First-principles data

| Formula | Space group | Method | Remark | Result |
|---|---|---|---|---|
| NbCo | Pm-3m | MACE-MPA-0 (machine-learned potential) | - | cell volume per atom 14.6 Å³ per atom |
| IrNi₇Si₈ | #8 | PET-OMat-S (machine-learned potential) | - | E_form -0.51 eV per atom |
| Cu2InGaO4 | P-3m1 | DFT (PBE) | - | E_form -1.19 eV per atom |
| Fe2CoPd | Pmmm | SevenNet-0 (machine-learned potential) | doubtful: it relaxed to a cell whose proportions differ from the given one's by over 8% | wavenumber of the lowest-lying optical phonon at the Brillouin zone centre (negative if imaginary) 74.79 cm^-1 |